When AuInPd in No. 166 is calculated with GGA-PBEsol (remark: doubtful: the cell is unstable against strain in DFT), the elastic stiffness c11 is 102.4 GPa, the elastic stiffness c12 is 163.6 GPa, the elastic stiffness c13 is 97.52 GPa, the elastic stiffness c33 is 157.6 GPa and the elastic stiffness c44 is -34.56 GPa. We ran HSE on ordered Mg$_{0.625}$Cd$_{0.125}$Zn$_{0.25}$O in No. 123 (at p = 2.5 GPa) and found that its mean atomic volume is 10 A^3/atom. We ran HSE on ZrRh2Au in P4/mmm (on the lattice of ZrRh2Cu) and found that its N(E) within ~0.2 eV of E$_{F}$ is 0.622 states/eV per atom and its mean Fermi velocity ⟨v$_{F}$⟩ is 4.173 10⁵ m/s. When TaMo$_{5}$ in No. 12 is calculated with GGA-PBEsol (remark: without LO-TO splitting), the top zone-centre optical mode is 263 cm⁻¹.